the tetragonal CsBrF (101) surface (space group I4/mmm) (Cs termination above F) was studied in r2SCAN+rVV10, where its position of filled surface states above the valence band edge equals 0.28 eV and its direction-averaged surface stress (tensile positive) equals 0.0 N/m.

Within r²SCAN, the (10-1) surface of YRuO4 (space group P21/c) (ending in 2 O over O) is found to have a position of filled surface states above the valence band edge of 0.47 eV and a direction-averaged surface stress (tensile positive) of 0.2 N/m.

Within r2SCAN+rVV10, the (10-2) surface of C5H10ErNO8 (space group P21) (ending in H (out of HO) over H, O (out of 3 O), H2N (out of H4NO), half a plane of C, CH, H, H (out of CHO), O (out of HO2), HO (out of HO2), CO (out of CHO), half a plane of C, H2O (out of H4NO), 2 O (out of 3 O), Er, C, O (out of HO) and HO) (remark: 4f levels left out) is found to have a position of filled surface states above the valence band edge of 0.20 eV and a direction-averaged surface stress (tensile positive) of -0.1 N/m.

Within r²SCAN, the hexagonal CuHo₃SiS₇ (112̄0) surface (space group P6₃) (Ho (out of HoS) termination above Ho, S (out of HoS) and S) (remark: 4f levels left out) is found to have a position of filled surface states above the valence band edge of 0.14 eV, a depth of empty surface states below the conduction band minimum of 0.52 eV and a direction-averaged surface stress (tensile positive) of 0.2 N/m.

the orthorhombic Mn₂Sr₂O₅ (110) surface (space group Pbam) (MnO termination above Sr) was studied in r2SCAN+U, where its position of filled surface states above the valence band edge equals 0.40 eV, its depth of empty surface states below the conduction band minimum equals 0.91 eV and its direction-averaged surface stress (tensile positive) equals 1.3 N/m.

The (101) surface of K2NaMnO4 (space group Fddd) (ending in K over Na) was studied in r2SCAN+U, where its position of filled surface states above the valence band edge equals 0.10 eV and its direction-averaged surface stress (tensile positive) equals -0.1 N/m.

the monoclinic Sr₂CaB₂O₆ (201̄) surface (space group C2/m) (O termination above B) was studied in r²SCAN, where its position of filled surface states above the valence band edge equals 0.27 eV and its direction-averaged surface stress (tensile positive) equals -0.8 N/m.

the triclinic CaAsO₃ (001) surface (space group P1̄) (AsO₂ termination above As) was studied in r²SCAN, where its position of filled surface states above the valence band edge equals 0.35 eV and its direction-averaged surface stress (tensile positive) equals 1.0 N/m.

Within r²SCAN, the (101) surface of SrS3 (space group P-421m) (ending in S over Sr) is found to have a position of filled surface states above the valence band edge of 0.15 eV and a direction-averaged surface stress (tensile positive) of 0.5 N/m.

Within r2SCAN+U, a (110) slab of zincochromite (Cr₂ZnO₄) (half a layer of O termination above half a layer of Cr, half a layer of O and ZnCrO₂) is found to have a position of filled surface states above the valence band edge of 0.54 eV, a depth of empty surface states below the conduction band minimum of 0.80 eV and a direction-averaged surface stress (tensile positive) of -0.7 N/m.

the orthorhombic Sn₂BaS₅ (011) surface (space group Pccn) (S termination above S and S) was studied in r2SCAN+rVV10, where its position of filled surface states above the valence band edge equals 0.60 eV and its direction-averaged surface stress (tensile positive) equals 0.6 N/m.

Within r²SCAN, the (001) surface of reidite (ZrSiO4) (space group I41/a) (ending in 2 O over ZrSi) is found to have a position of filled surface states above the valence band edge of 0.19 eV and a direction-averaged surface stress (tensile positive) of 3.9 N/m.